DFT results

formula; system; functional; remark; result
perovskite BaTiO3 with 1 Sr for Ba and 1 Zr for Ti in 8 formula units; one quasi-random cell, stress-free, space group R3m, pseudocubic axes a ≤ b ≤ c; DFT-LDA; "not checked against measurements; includes local shifts around the defects"; "avg. Ti polar shift ∥ a 0.085 Å; average polar displacement of Ti along b 0.085 Å; mean polar off-centring of titanium along the c axis 0.085 Å"
TiO2 in the rutile structure with Ti partially replaced by Er and Ta (1 and 1, respectively, in 16 formula units); stress-free Cm structure, most stable atomic arrangement found, ideal rutile cell setting (a ≤ b); GGA-PBEsol; "not checked against measurements; the rutile cell can't hold a distortion that may lower it; functionals disagree on how polar it is; undoped rutile TiO2 comes out much too soft; includes local shifts around the defects"; "avg. Ti polar shift ∥ a 0.004 Å; average polar displacement of Ti along b 0.004 Å; mean polar off-centring of titanium along the c axis 0.072 Å; formal-charge ionic polarization 13.0 μC/cm²"
SrTiO3–CaTiO3 perovskite superlattice with (110) orientation; 1 and 3 cation planes in turn, stress-free, space group Pcc2, pseudocubic axes a ≤ b; r²SCAN+rVV10; "not checked against measurements; omits the quantum motion that keeps real SrTiO3 non-polar"; "avg. Ti polar shift ∥ a 0.000 Å; average polar displacement of Ti along b 0.000 Å; mean polar off-centring of titanium along the c axis 0.132 Å"
SrTiO3–SrHfO3 perovskite superlattice with (001) orientation; 1/3 superlattice, fully relaxed, space group Pc, pseudocubic axes with a ≤ b; DFT-LDA; "not checked against measurements; omits the quantum motion that keeps real SrTiO3 non-polar"; "avg. Ti polar shift ∥ a 0.141 Å; average polar displacement of Ti along b 0.141 Å; mean polar off-centring of titanium along the c axis 0.004 Å"
Sr4Ti3O10 in the Ruddlesden-Popper structure with lanthanum and sodium dopants on strontium sites (1 La and 1 Na in 2 formula units); minimum-energy arrangement found, unstressed, space group P1, Ruddlesden-Popper parent axes a ≤ b; DFT-LDA; "not checked against measurements; the Ruddlesden-Popper cell can't hold tilts that may lower it; includes local shifts around the defects"; "avg. Ti polar shift ∥ a 0.003 Å; average polar displacement of Ti along b 0.012 Å; mean polar off-centring of titanium along the c axis 0.027 Å"